Calculated properties

Within transition-state theory on HSE06-D3(BJ)//r²SCAN+rVV10, the reaction O-H* + Hf(OiPr)4 → O-Hf(OiPr)3* + iPrOH (Hf(OiPr)4 = tetraisopropoxohafnium) at a full inhibitor layer of (dimethylamino)trimethylsilane (bound by SiMe3(NMe2) + H* → SiC3H9* + C2H7N; 2.8 per nm²), less one molecule per cell, on amorphous SiO2 film surface with an areal OH density of 4.1/nm² (1.45 nm² supercell, gas pressure 10 Pa) (remark: not checked against measurements; crowded by its periodic images; from a constrained structure, not a true saddle; one patch of a glass that a learned potential made; the slab has a lower form; with estimated vibrations) is found to have an Arrhenius activation energy for reaction from the adsorbed state (250 °C) of 0.19 eV and a lg(k/s⁻¹) for the reaction starting from the adsorbed state, 250 °C of 9.0.